* Na2CO3 (space group P63/mmc): G0W0+BSE lowest direct exciton binding energy 1.900 eV, real part of the complex refractive index at 589 nm with excitonic effects 1.508; vs measured: Na2CO3 (phase not stated): refractive index = 1.535 (single value)
* ZrNiSi2 (space group Cmcm), (001) slab, film 9.6 angstroms in thickness: SevenNet-l3i5 (machine-learned potential) γ_surf 1.35 J/m²
* Ca2ZnSn (space group P4/mmm), neutral Sn-on-Zn antisite, 32-atom cell, from the pure elements: HSE06 (remark: doubtful: it includes the strain energy of another functional's geometry) formation energy E_f -0.29 eV
* Ca3SnSe4, film with its surfaces parallel to the (110) planes, ≈12-Å-thick layer, film plane {100} in the underlying cubic frame, outermost Ca exchanged for Mg: PBEsol calculated minimum direct energy gap 1.323 eV
* InBr2 (space group Pnna), (001) surface, 15.5 Å film: HSE06 average nearest-neighbor distance ⟨dNN⟩ 2.658 Å, film thickness measured between the outermost atomic centers 14.84 Å, shortest nearest-neighbor distance 2.512 Å
* Hf5Ga (space group Cmmm), (010) surface, 6.5 Å film: r2SCAN electronic DOS in a window of about ±0.2 eV centered on the Fermi energy 1.761 states/eV per atom
* Y2IrNiAl (space group Imm2), (100) surface, 8.3 Å film: PBEsol γ_surf 1.58 J/m²
* CaGeSeO6 (space group P312), (11-20) surface, 9.8 Å film: rVV10 (remark: doubtful: it includes the strain energy of another functional's geometry) γ_surf 1.14 J/m²
* BaTa2As2O11 (space group R-3m): HSE06 E_form -2.33 eV atom⁻¹
* B2 nickel monoaluminide (space group Pm-3m), Nb at the Ni position (NbNi), on 1 of 16 sublattice sites: optB88-vdW electronic DOS in a window of about ±0.4 eV centered on the Fermi energy 0.501 states/eV per atom
* TiPt5 (space group Cmmm): r2SCAN+SOC E_form -0.64 eV atom⁻¹
* Sc2CoSnO6 (space group R3), neutral Sc on the Co site (ScCo), 40-atom host supercell: r2SCAN+rVV10 M_tot per cell 8 μ_B, maximum spin magnetic moment on a single atom 2.412 μ_B
* antiferrodistortive strontium titanate, Li at the Ti position (LiTi), on 1 of 8 sublattice sites: r2SCAN+rVV10 (remark: doubtful: the moment doesn't fit the electron count, so bands are partly filled on this k-mesh) M_tot per cell 2.836 μ_B, maximum spin magnetic moment on a single atom 0.291 μ_B
* Ba2MgZn3Ga4 (space group C222), Au at the Zn position (AuZn) (5-fold site), on 1 of 9 sublattice sites: HSE06 substitution energy E_sub -0.60 eV
* Cd9Hg6Te2Se13 (space group Cm), closely spaced impurity pair: PBEsol E_int of the pair (< 0 for attraction) -0.065 eV
* Co3GaAl3 (space group R-3m), neutral vacancy on the Co sublattice (VCo), 28-atom cell, chemical potentials of the pure elements: r2SCAN (remark: doubtful) formation energy E_f 0.60 eV